First-principles data

## AlN(10-10) passivated with one NH2 group on every outermost Al and one H atom on every outermost N, gain peak (mostly the N-C stretch of CH2 bonded to C and N) in the infrared difference spectrum (after less before, reacting groups only, field normal to the surface, 20 cm-1 line width) of the step N-H* + Hf(NEtMe)4 → N-Hf(NEtMe)3* + HNEtMe, 0.9 nm² cell
r2SCAN+rVV10 results
remark: not checked against measurements; noisy force constants; the product may have lower forms
IR intensity gain per cell, expressed as a single line of equal peak height: 17 km/mol

## p(2×2) buckled-dimer reconstruction of clean Si(100), gain peak (mostly the antisymmetric C-H stretch of CH3 bonded to C; the higher in wavenumber of 2 such) in the infrared difference spectrum (after less before, reacting groups only, field normal to the surface, 20 cm-1 line width) of the step Hf(NEtMe)4 → Hf(NEtMe)3* + NEtMe*, 1.2 nm² cell
r2SCAN+rVV10 results
remark: not checked against measurements; this method's intensities are noisy on Si and Ge, and weak ones by twofold or more; the product may have lower forms
IR intensity gain per cell, expressed as a single line of equal peak height: 25 km/mol

## bare Cu(111), gain peak (mostly the bend of NH bonded to C and two Cu) in the infrared difference spectrum (after less before, reacting groups only, field normal to the surface, 20 cm-1 line width) of the step aniline → NHPh* + H* (aniline dissociates at a bond to H), 0.9 nm² cell
r2SCAN+rVV10 results
remark: not checked against measurements; the product may have lower forms
IR intensity gain per cell, expressed as a single line of equal peak height: 3.9 km/mol

## (101) surface of α-cristobalite SiO2 with 4.9 Q³ silanols/nm², gain peak (mostly the antisymmetric deformation of CH3 bonded to Si) in the infrared difference spectrum (after less before, reacting groups only, field normal to the surface, 20 cm-1 line width) of the step O-H* + SiMe3Cl → O-SiMe2Cl* + CH4, 1.6 nm² cell
r2SCAN+rVV10 results
remark: not checked against measurements; the product may have lower forms
IR intensity gain per cell, expressed as a single line of equal peak height: 7.5 km/mol